DFT results

crystal & space group & case & method & remark & result \\
\hline
rhombohedral BaBiO3 & R-3 & (11-20) surface, 12.4 Å film & HSEsol & - & calculated band-gap energy 1.72 eV \\
zinc gallate spinel & - & rhenium dopant on a gallium site, 25% Re doping & WC & doubtful: the moment doesn't fit the electron count, so bands are partly filled on this k-mesh & cell spin magnetic moment 2.139 μ_B; largest local spin magnetic moment μ$_{spin}$ 1.081 μ_B \\
Hf3TiBi4 & Pmmn & sheet, 1 layer & r2SCAN+D3(BJ) & - & calculated band-gap energy 0.00 eV \\
hexagonal V$_3$GaC$_2$ & #194 & tin dopant on a gallium site, substitution level 1/8 & r2SCAN+SOC & - & substitution energy 0.88 eV \\